DFT-HSE06 predicts that Cd2MgZnSn4O12 (R3) (remark: doubtful: it includes the strain energy of another functional's geometry) has a ΔE_mix vs. R3 CdZnSn2O6 and R3 CdMgSn2O6 of 0.570 meV per atom.